Computed values

cubic W (Im-3m), freestanding [111]-oriented nanowire, 0.86 nm in diameter,, 10 atoms per unit cell by RPBE on rescaled r2SCAN geometries (remark: not checked against measurements) => energy per atom relative to the bulk crystal at 0 K 1.591 eV atom⁻¹, excess energy per unit nominal surface area at 0 K 3.38 J m-2